DFT results

* Fe2PCl (space group P4mm): DFT (LDA) density of states within about 0.2 eV of the Fermi level 0.732 states/eV per atom, mean Fermi velocity 2.324 10⁵ m/s, spin polarisation near the Fermi level -27.58 %, largest spin moment on one atom 2.011 μB
* CoNiSi4 (space group P4/mmm): DFT-PBEsol density of states within about 0.2 eV of the Fermi level 0.196 states/eV per atom
* Ga2SbAs (space group P4mm), sheet, 3 layers: PBEsol+D3 density of states within about 0.2 eV of the Fermi level 0.264 states/eV per atom
* Zr2N (space group P4_2/mnm), (001) surface plane, d_slab = 4.9 Å: vdW-DF-cx density of states within about 0.2 eV of the Fermi level 0.971 states/eV per atom
* LiMg2Ag (space group Fm-3m), (110) surface plane, d_slab = 11.8 Å: WC density of states within about 0.2 eV of the Fermi level 0.486 states/eV per atom
* PdAl2 (space group Fm-3m): DFT (r2SCAN) density of states within about 0.2 eV of the Fermi level 0.368 states/eV per atom, mean Fermi velocity 11.06 10⁵ m/s
* WTi5C6 (space group C2/m), (100) surface plane, d_slab = 12.8 Å: DFT (LDA) density of states within about 0.2 eV of the Fermi level 0.242 states/eV per atom
* full-Heusler MnFe2Si: DFT-PBE (remark: doubtful: the average over energy may be far from the value at the Fermi level itself, and can even change the other way) density of states within about 0.2 eV of the Fermi level 0.981 states/eV per atom
* ordered Sn0.5Ge0.5 (space group Pmma), (001) surface plane, 12.5 Å film with H-terminated surfaces: DFT-PBE (remark: doubtful) density of states within about 0.2 eV of the Fermi level 0.051 states/eV per atom
* TiVC2 (space group R-3m): DFT-PBE density of states within about 0.2 eV of the Fermi level 0.422 states/eV per atom, mean Fermi velocity 4.074 10⁵ m/s
* Ti5MoN6 (space group C2/m), (100) surface, 8.9 Å film: BLYP density of states within about 0.2 eV of the Fermi level 0.512 states/eV per atom
* Nb2RuPt (space group P4/mmm): DFT-PBEsol density of states within about 0.2 eV of the Fermi level 0.761 states/eV per atom, mean Fermi velocity 4.674 10⁵ m/s
* PtSeTe (space group P3m1), (11-20) surface plane, d_slab = 7.8 Å: DFT-PBE density of states within about 0.2 eV of the Fermi level 0.682 states/eV per atom
* NdRh2Si2 (space group I4/mmm), (100) surface plane, d_slab = 6.1 Å: DFT-PBEsol (remark: doubtful) density of states within about 0.2 eV of the Fermi level 0.613 states/eV per atom
* Ta3CN2 (space group Cm): DFT-PBEsol density of states within about 0.2 eV of the Fermi level 0.446 states/eV per atom
* IrPd2NiSi2 (space group P3m1): DFT-PBE density of states within about 0.2 eV of the Fermi level 0.383 states/eV per atom